Computed values

Σ99 (771)[1-10] symmetric tilt grain boundary in diamond-cubic Si by GGA-PBEsol (remark: from thin grains and few k-points, so it can be tenths of an eV off; a lower structure may exist; may depend on the cell's size) → highest occupied level relative to the bulk valence band maximum 0.00 eV, lowest unoccupied level with respect to the bulk conduction band bottom -0.09 eV
native cobalt oxide, modelled as wurtzite CoO(0001) with 5.7 bridging OH/nm², reaction MoCl5 → MoCl5* (between the inhibitors) at a full inhibitor layer of acetic acid (bound by AcOH + OH* → C2H3O2* + H2O; 5.7 per nm²), less one molecule per cell,, 1.40 nm² cell by optB88-vdW//r2SCAN+rVV10 (remark: not checked against measurements; its electronic state is in doubt; the top may be a constrained point on the way into the layer; this method nearly closes the oxide's gap) → E_TS relative to the separated reactants -1.08 eV, transition-state energy relative to the adsorbed state 0.43 eV
cyclo[CCCHCHCH] adsorbed on Sc/Si-terminated ScSi(010) (axes c < a < b) by optB88-vdW//rev-vdW-DF2 (remark: the same calculation in rev-vdW-DF2 missed its lab check) → E_form using CH4 gas and H2 gas as references 5.22 eV
MoBr3* on I-precovered Mo(110), 5.3 I nm⁻², 1.12 nm² cell by rev-vdW-DF2 (remark: this method missed its lab check on clean surfaces; the layer rearranges into a higher form than its reference, and a lower one may exist) → energy of adsorption (negative = exothermic) -3.99 eV